DFT results

r²SCAN run on Y2Ag2Si3 (Cmcm, #63) finished: volume-specific absorption cross-section σ_abs/V of a small sphere in H₂O (400–700 nm) = 13 μm²/μm³, volume-specific absorption cross-section σ_abs/V of a small sphere in H₂O (700–1350 nm) = 5.1 μm²/μm³
r²SCAN run on Sr3VN3 (P63/m) finished: average Bader volume of Sr = 19.8 Å3, average Bader volume of V = 15.4 Å3, average Bader volume of N = 21.0 Å3